Pt₃CuAg₅ in Cmcm, #63, (041) slab / r²SCAN+rVV10 / surface energy γ 1.6 J/m²
Sc₅Hf₂Ta₃Os₁₀ in I4/mmm, #139, (114) slab / PBEsol / surface energy γ 3.2 J/m²